According to HSE06, cubic Pb₂MgTeO₆ has a calculated direct band gap of 4.22 eV, a volumetric mass density of 8.67 g cm⁻³ and an energy relative to competing phases of 25 meV/atom.